Calculated properties

r²SCAN+rVV10 run on lithium zinc selenide (Li2ZnSe2) [Pmn21, no. 31], (101) surface plane finished: surface energy = 0.49 J/m^2
r²SCAN run on lithium tungsten nitride (Li13W15N28) [C2/m, no. 12] finished: ΔE_f = -0.76 eV/atom
r²SCAN+rVV10 run on rubidium titanium telluride (RbTiTe2) [R-3m, no. 166] finished: ΔE_f = -1.02 eV/atom
r²SCAN run on FLa23O47Tc [Pm, no. 6] finished: V/N = 15.4 Å3/atom
r²SCAN+rVV10 run on La2SbS [R-3m] finished: bulk modulus = 69 GPa
band alignment (HSE06, as a correction to r²SCAN+rVV10) run on BC4CuN4(110) surface [P-43m, no. 215] finished: HSE06 minimum band offset relative to rutile TiO2 = -0.09 eV, HSE06 hole injection barrier from rutile TiO2 = -0.09 eV, HSE06 electron injection barrier from rutile TiO2 at the most stable facet = 1.54 eV
HSE06 run on rubidium gallium selenide (RbGaSe2) [I4/mcm, no. 140] finished: net spin moment = 0.00 μ_B/atom
r²SCAN+rVV10 run on titanium nitride (Ti16N17) [P-3m1, no. 164] finished: V/N = 9.5 Å3/atom
r²SCAN+U run on K2FeGeSi2O9 [P21/m] finished: ΔE_f = -2.30 eV/atom
r²SCAN run on lead beryllium hafnium oxide (PbBe4HfO7) [P63mc, no. 186] finished: density ρ = 7.24 g/cm^3, cohesive energy E_c = 6.28 eV/atom
r²SCAN run on Ba2Br2PRb [P63/mmc, no. 194] finished: G-modulus = 13 GPa, elastic modulus = 33 GPa
HSE06 run on zinc beryllium selenide (ZnBe4Se5) [I-4, no. 82] finished: calculated VBM–CBM gap = 3.59 eV
r²SCAN run on orthorhombic NbO5P [Pnma, no. 62] finished: net spin moment = 0.00 μ_B/atom
r²SCAN+rVV10 run on ordered AlSb0.5As0.5(100) surface [Pmc21, no. 26] finished: surface energy = 0.74 J/m^2
r²SCAN run on intermetallic MnCu7 [Fm-3m, no. 225] finished: ΔE_f = 0.01 eV/atom
r²SCAN+U, scaled to measurement run on Ca8GeHf3O16 [P21/m, no. 11], ion: Mn2+ finished: r²SCAN+U emission energy E_em of Mn²⁺ = 1.79 eV
r²SCAN run on CN2Ta6 [P-31m, no. 162] finished: ΔE_f = -0.91 eV/atom
r²SCAN run on CsC8 [P6222], (0001) surface, another cut finished: surface energy = 0.25 J/m^2
HSE06 run on Mg2Mo3O8 [P63mc] finished: calculated minimum direct band gap = 3.04 eV, calculated band gap with SOC = 3.04 eV, density ρ = 5.46 g/cm^3
r²SCAN run on aluminum niobium oxide (AlNbO4) [I41md, no. 109], (110) surface plane (remark: on (110), next to Nb and O) finished: DFT-r2SCAN reaction barrier for H2 dissociation starting from the free molecule and clean surface = 0.58 eV, dissociation barrier of adsorbed H2 (r2SCAN) = 0.78 eV, transition-state (TS) energy for H2 splitting at the r2SCAN level = 0.58 eV, E_FS(H2 dissociation, adjacent fragments, r²SCAN) = 0.17 eV
r²SCAN run on intermetallic ZrPt5Al [C2/m, no. 12] finished: G-modulus = 93 GPa, elastic modulus = 246 GPa
G0W0@r²SCAN (with r²SCAN's spin-orbit coupling added) run on tantalum oxide (Ta2O5) [C2, no. 5] finished: smallest direct bandgap in single-shot GW (G₀W₀) with spin–orbit effects = 4.37 eV, calculated difference between the direct and fundamental band gaps (G0W0+SOC) = 0.47 eV
r²SCAN run on Co3Mo2Nb2NiSi4 [P1, no. 1] finished: V/N = 12.5 Å3/atom
r²SCAN+rVV10 run on bismuth mercury oxide (Bi2HgO4) [C2/m, no. 12] finished: density ρ = 8.82 g/cm^3, E_compound − E_competing phases = 53 meV per atom, cohesive energy E_c = 3.50 eV/atom